Simulation summary

When a neutral interstitial H atom (H_i) in LaNiO6At [No. 149] (supercell of 27 atoms) is calculated with AM05+U (remark: doubtful), the calculated largest gap near E_F is 0.280 eV. We ran PBEsol on P substituting for Te (P_Te) in NpTe [No. 221] (1/16 substitution) and found that its density of states N(E) averaged over approximately E_F ± 0.4 eV is 2.870 states/eV per atom, its DOS spin polarization near E_F is 88.86 %, its net magnetic moment of the simulation cell (spin only) is 75.42 μB and its maximum local spin moment is 4.034 μB. We ran r2SCAN on Zr3TiN4 [No. 139] and found that its cell length a is 4.521 Å and its c-axis length is 9.006 Å. We ran optB88-vdW on a 2D sheet of Hf2SnS6 [No. 162] (2L) and found that its ionisation energy is 6.99 eV. When the (10-10) surface of In3Se [R-3m] (6.8 Å film) is calculated with LDA (remark: doubtful: it includes the strain energy of another functional's geometry), the surface energy γ is 0.43 J/m2. We ran EAM (force field) on W4Pt4Ag3Au [No. 107] and found that its polycrystalline transverse sound velocity is 1.344 km/s and its Debye temperature from elastic constants is 178.4 K. We ran r2SCAN on Pb substituting for In (Pb_In) in CrVO4-type InPO4 (1/8 substitution) and found that its cell length a is 5.356 Å, its unit cell dimension b is 8.079 Å, its c-axis length is 6.882 Å, its ⟨d_NN⟩ (dopant site, 6-fold coordination) is 2.337 Å and its relative change in volume per atom is 2.064 %. We ran MS0 on a (100)-oriented BeCd2SeTe2 surface [No. 119] (4.2 Å thick layer) and found that its ionisation energy is 5.25 eV. We ran GAM on Cu2ZnSnSeTe3 [No. 8] (remark: doubtful: it includes the strain energy of another functional's geometry) and found that its E_form is -0.12 eV per atom. When Co substituting for Pt (Co_Pt) in NbPtSi [No. 62] (x_Co = 25%) is calculated with r²SCAN+SOC, the density of states N(E) averaged over approximately E_F ± 0.4 eV is 0.524 states/eV per atom. We ran r2SCAN on a (100)-oriented Mg3SnSe4 surface [No. 121] (6.1 Å thick layer) and found that its surface energy γ is 0.70 J/m2. When Cd substituting for Al (Cd_Al) in MgCu2-type ScAl2 (1/16 substitution) is calculated with LAK (remark: doubtful: it includes the strain energy of another functional's geometry), the ΔE_sub is 1.10 eV. We ran r2SCAN on a (100)-oriented AgGa2AsSe2 surface [No. 119] (8.0 Å thick layer) and found that its conduction band minimum below the vacuum level is 4.54 eV. When SrSn5Te6 [No. 12] is calculated with LDA, the calculated largest gap near E_F is 0.406 eV and the calculated energy separation between the highest filled and lowest empty states is 0.406 eV. When Cs2CdGeTe4 [No. 121] is calculated with PBEsol, the cell volume per atom is 36.9 A^3/atom. We ran LDA on a (100)-oriented CdSnZn2Te4 surface [No. 82] (16.3 Å thick layer) and found that its ionisation energy is 5.15 eV.